First-principles data

With r²SCAN, we obtain for Heusler Co$_2$ZrSn [Fm$\bar{3}$m, no. 225] a mean surface energy of the equilibrium morphology of 2.033 J m⁻², a largest {hkl} Wulff area fraction of 57 %, a flatness of the equilibrium crystal habit of 1, an elongation of the Wulff shape of 1, a Wulff shape sphericity Ψ of 0.96 and a nanoparticle formation energy (size 5 nm) of -0.152 eV atom⁻¹.
Calculations on tetragonal HfCu$_4$Al$_8$ [I4/mmm, no. 139] with r²SCAN yield a ρ$_{calc}$ of 5.76 g/cm³, an energy above the convex hull of competing phases of 48 meV/atom, a cohesive energy (E$_{coh}$) of 4.15 eV atom⁻¹ and a N(E$_F$) of 0.27 per eV per atom.
With GGA-PBEsol, we obtain for monoclinic Zr$_{15}$VSi$_{16}$ [Cm, no. 8] a formation enthalpy of -0.97 eV atom⁻¹.
With r²SCAN, we obtain for trigonal PtAuGa$_2$ [P$\bar{3}$m1, no. 164] a ρ$_{calc}$ of 12.32 g/cm³, an energy above the convex hull of competing phases of 27 meV/atom, a cohesive energy (E$_{coh}$) of 4.15 eV atom⁻¹ and a N(E$_F$) of 0.34 per eV per atom.